Calculated properties

Task: estimate the r2SCAN+rVV10 result for a surface Al atom (bonded to F and 3 N; 1.8 Å below the adsorbate-free surface's top heavy atom) beside reacted ZnEt2 (split into C2H5Zn (on F) and C2H5 (on Al)) on (0001)-oriented AlN with three-quarters of a monolayer of fluorine atoms, referenced to the topmost aluminum layer (adsorbed at an areal density of 1.00/nm²) (remark: the slab has an unscreened polarization field; other products may be lower).
Answer: interatomic distance between bonded Al and F atoms 1.72 angstrom, min. Al-N bond distance 1.88 angstrom and d_max(Al–N) 1.90 angstrom